Computed values

Compound & Theory & Remark & Segregation energy from the same defect in bulk CoSi2 (negative if bound) [eV] \\
\hline
diffusion of the interstitial B along the Σ5 (310)[001] symmetric tilt grain boundary in fluorite CoSi2 & PBEsol & not checked against measurements; the defect's lowest form includes an antisite, and might come apart; some host atoms leave their sites in the lowest form & -0.88 \\